Calculated properties

Compound & Symmetry & Method & Permittivity at 633 nm (ε1) & Permittivity at 633 nm (ε2) \\
\hline
Cu2Se3 & Fdd2 & r2SCAN meta-GGA & 4.8 & 14 \\
MoMnGaC & P6_3mc & r2SCAN meta-GGA & 7.9 & 23 \\
La2Rh2O7 & Fd-3m & r2SCAN meta-GGA & 7.4 & 0.57 \\
HfRhAu2 & Cmcm & r2SCAN meta-GGA & 12 & 24 \\
ordered Mg0.75Zn0.25Ga & C2/m & r2SCAN meta-GGA & -19 & 34 \\
LaPt3Sn & P4mm & r2SCAN meta-GGA & -1.5 & 25 \\
Hf3RuAl3Ge2 & P-62m & r2SCAN meta-GGA & 9.6 & 27 \\
Mg3Ni2PtIn3 & P-62m & r2SCAN meta-GGA & -2.1 & 20 \\
HfPd9Zn2 & P4/mmm & r2SCAN meta-GGA & 10 & 24 \\
Sc4RhPt3 & P4/mmm & r2SCAN meta-GGA & -7.5 & 7.4 \\
HTeSe2 & C2/m & r2SCAN+rVV10 & -5.6 & 6.1 \\
Sc3AlO & P6_3/mmc & r2SCAN meta-GGA & 0.94 & 17 \\